Computed values

Rh3Au2In8 intermetallic [#65]; r2SCAN meta-GGA; DOS(EF): 0.37 per eV per atom
Pt4SnSb3 [Pmm2]; r2SCAN meta-GGA; mean atoms-in-molecules (AIM) basin volume for Pt: 21.3 Å^3; mean atoms-in-molecules (AIM) basin volume for Sn: 18.5 Å^3; mean atoms-in-molecules (AIM) basin volume for Sb: 20.6 Å^3